Within PBEsol, FeNiHfTiO6 (R3) (remark: doubtful) is found to have a DOS within ~0.4 eV of E_F of 0.392 states/eV per atom and a spin polarization near the Fermi level of -99.93 %.
Within PBE+D3(BJ), a neutral Se vacancy (next to 1 Hf and 2 Sn) in HfSn2Se6 (C2/m) (27-atom cell, from the pure elements) is found to have a formation enthalpy of 1.60 eV.
PdTiSi₂ (Pmn2₁) was studied in PBEsol, where its average volume per atom equals 14.1 Å^3/atom.
Within PBEsol, a 2D slab of ZrHf₂Se₄S₂ is found to have a VBM depth below vacuum of 5.73 eV.
Within PBE+D3(BJ), selenium replacing sulfur (SeS) in demicheleite-(Br) (bismuth sulfide bromide) (1/8 substitution) is found to have a substitutional energy of 0.25 eV.
Within SCAN, a neutral Ge vacancy in GeSi2 (Imm2) (30-atom cell, Si-rich) (remark: doubtful: it includes the strain energy of another functional's geometry) is found to have a formation enthalpy of 4.20 eV.
a (010)-oriented B₃AlP₂As₂ surface (Cm) (t_film = 5.1 Å) was studied in PBEsol, where its mean nearest-neighbor separation equals 2.018 Å, its distance between the top and bottom atomic planes of the slab equals 4.246 Å and its min. internuclear distance equals 1.869 Å.
Within PET-OMAD-S (machine-learned potential), the (11-20) facet of lithium calcium aluminum fluoride (LiCaAlF₆) (P312) (t_film = 10.0 Å) is found to have a surface energy per unit area of 0.72 J/m^2.